| Crystal | Symmetry | Method | Result |
|---|---|---|---|
| tetragonal O6RhSr2Ta | I4/m | HSE06 | theoretical energy band gap 3.03 eV |
| tetragonal AgAl2MgZn | I4mm | r²SCAN | ε1 at 633 nm -1.5; ε″(633 nm) 30 |
| triclinic C9H14CdN3NaO10 | P-1 | r²SCAN+rVV10 | K0 27 GPa |
| CsGdZnS3 | Cmcm | r²SCAN+rVV10 | nearest-neighbour Zn–S distance 2.30 Å; nearest-neighbour Gd–S distance 2.76 Å; nearest-neighbour Cs–S distance 3.51 Å |
| CaGeO2(OH)2 | Cc | r²SCAN | Ge 4s orbital occupancy per atom 0.6; occupied Ge 4s band centre relative to the VBM -6.87 eV; Ge 4p orbital occupancy per atom 1.0; occupied Ge 4p band centre relative to the VBM -3.76 eV; O 2p orbital occupancy per atom 5.1; occupied O 2p band centre relative to the VBM -2.27 eV |
| orthorhombic Cu6Zn6Zr | Immm | r²SCAN | worst-axis resistivity scaling figure of merit ρ0 × λ 14.3 ×10⁻¹⁶ Ω m² |
| CaPdCuGe2 | I-4m2 | r²SCAN | K0 92 GPa |
| tetragonal Cu2ZnZr3 | P4/mmm | r²SCAN | nearest-neighbour Zr–Cu distance 2.80 Å; nearest-neighbour Zr–Zn distance 2.87 Å |
| HfRh4Al3 | R-3m | r²SCAN | average Hf Bader charge 1.72 e; average Rh Bader charge -1.86 e; average Al Bader charge 1.90 e |
| C18H10Cl8CuF4N2S2 | P-1 | r²SCAN+rVV10 | N 2p orbital occupancy per atom 3.6; occupied N 2p band centre relative to the VBM -5.59 eV; H 1s orbital occupancy per atom 0.7; occupied H 1s band centre relative to the VBM -6.60 eV; Cu 3d orbital occupancy per atom 9.3; occupied Cu 3d band centre relative to the VBM -2.47 eV |
| rhombohedral O8PbSe2Zn | R-3 | r²SCAN | theoretical smallest same-k valence-to-conduction gap with SOC 3.82 eV |
| monoclinic AgCu3 | C2/m | r²SCAN | interband contribution to ε2 at 3 eV 6.2; interband contribution to ε2 at 5 eV 5.1 |